DFT results

PBEsol+SOC run on SrVF6 (strontium vanadium fluoride) (space group R-3m) finished: total magnetic moment per atom = 0.12 Bohr magnetons per atom
r2SCAN run on AgPtAu6 (space group I4/mmm), +0.75% biaxial strain in the (110) plane finished: lattice parameter a = 4.147 Å, c-axis lattice parameter = 16.08 Å, mass per unit volume = 17.84 g/cc, average nearest-neighbor distance = 2.868 Å, min. Ag–1NN distance = 2.858 Å, longest center-to-vertex distance in the Ag coordination polyhedron = 2.960 Å